Computed values

- U₂Rh₂In (100) surface (space group #127), 3.8 Å thin film: r²SCAN magnetic moment per atom 0.92 μB/atom
- LaY4Au5 (space group P4/mmm), (110) surface, 7.5 Å film: r²SCAN work function Φ 3.20 eV
- manganese distannide (space group #140), tantalum atom occupying a manganese lattice site, 1 in every 8 substituted: r2SCAN+rVV10 (remark: doubtful) substitution energy 0.20 eV
- Mn₄NiPd₅Cu₂ (space group #139): PBEsol mean atomic volume 13.5 Å^3/atom
- Na₄HgP₂ (112̄0) surface (space group #166), 7.5 Å thin film: HSE06@PBE calculated smallest valence-to-conduction band gap at the same k-point 1.122 eV
- BaIrRhCu (112̄0) surface (space group #160), 4.3 Å thin film: PBEsol magnetic moment per atom 0.30 μB/atom
- Bi₂Pd (space group #225): PBEsol+DMFT largest long-lived d-shell local moment in the paramagnetic state 0.012 μB, max. instantaneous d moment 0.694 μB, quasiparticle mass enhancement factor m*/m_b 1.008
- Zr5Si3 (space group Fmmm), W substituting for Zr (14-fold site), 1 in 20: HSE06 substitution energy 0.40 eV
- ordered SrIn₀.₅Ga₁.₅Ag₂ (space group #115): OFR2 calculated band-gap energy 0.00 eV
- Ta₂RuSi₂ (100) surface (space group #12), 8.6 Å thin film: HSE06 (remark: doubtful: it includes the strain energy of another functional's geometry) surface energy per unit area 2.58 J/m²
- Ti₄Nb₃ (101) surface (space group #139), 9.7 Å thin film: r²SCAN mean distance to the closest neighbouring atom 2.742 Å, z_max − z_min of the slab's atomic positions 8.729 Å, closest atom–atom distance 2.698 Å
- LaIr₂B₂C (100) surface (space group #139), 7.7 Å thin film: r²SCAN work function Φ 4.08 eV